Calculated properties

PBEsol+DMFT gives TiMoN$_2$ (space group P$\bar{6}$) (on the lattice of ZrMoN2) a theoretical band gap of 0.00 eV.
PBEsol gives MgInAlO$_4$ (space group R3m) (+3% uniaxial strain along [0001]) a theoretical band gap of 2.45 eV.
r2SCANh predicts that LuAP (space group R$\bar{3}$c) has a theoretical band gap of 6.91 eV.
HSE06+D3(BJ) predicts that Hf$_2$SnSSe$_5$ (space group Cm) has a theoretical band gap of 0.44 eV.
HSE06 gives Li$_2$MgCdN$_2$ (space group R3m) (on the lattice of Li2MgZnN2) a theoretical band gap of 2.00 eV.
evGW0@r2SCAN predicts that In$_2$Al$_5$As$_6$Sb (space group R3m) (remark: doubtful) has a theoretical band gap of 0.66 eV.
HISS gives Au$_2$Cu (space group I4/mmm) a theoretical band gap of 0.00 eV.
HSE06 gives LaAgPdIn (space group R3m) a theoretical band gap of 0.00 eV.
HSE06 gives CdPb$_3$S$_4$ (space group R3m) (at 0.5 GPa) a theoretical band gap of 1.51 eV.
HSE06 predicts that MgGa$_2$ (space group C2/c) has a theoretical band gap of 0.00 eV.
HSE06 gives Ag2CuVTe4 (space group P-42m) a theoretical band gap of 1.20 eV.
HSEsol gives SrZn2InGa (space group I4mm) a theoretical band gap of 0.00 eV.
GW (G₀W₀@HSE06) predicts that Sr$_2$PtO$_4$ (space group Cmmm) (on the lattice of Ca2PtO4) has a theoretical band gap of 3.32 eV.
LDA gives Ca$_4$MgTe$_5$ (space group Immm) a theoretical band gap of 1.46 eV.
PBE0 predicts that B$_2$NP (space group Pmn2$_1$) (at 3 GPa) has a theoretical band gap of 1.96 eV.
PBE0 predicts that MgCN2 (space group R-3m) (+2.25% shear strain between [11-20] and [1-100]) has a theoretical band gap of 5.89 eV.
evGW0@r2SCAN predicts that ilmenite-type ZnSiO3 (space group R-3) has a theoretical band gap of 6.88 eV.
HSE12s+SOC gives SnHg3ZnS5 (space group R3m) a theoretical band gap of 0.87 eV.
HSE06 gives LiCuSc$_2$Te$_4$ (space group I$\bar{4}$2m) a theoretical band gap of 2.25 eV.
GW (G₀W₀@r2SCAN) gives Zn$_5$SSe$_3$Te (space group R3m) a theoretical band gap of 1.63 eV.
HSE06 gives Ba$_3$SrGe$_2$Te$_8$ (space group Pm) a theoretical band gap of 1.18 eV.
evGW0@r2SCAN gives stannite Cu$_2$HgSiTe$_4$ a theoretical band gap of 0.48 eV.
HSE06+D3(BJ) predicts that ordered VSe$_{1.25}$S$_{0.75}$ (space group Cm) (remark: doubtful: the cell isn't fully relaxed) has a theoretical band gap of 0.00 eV.
HSE06 predicts that InCuSb$_2$ (space group P2/m) (on the lattice of InAuSb2) has a theoretical band gap of 0.00 eV.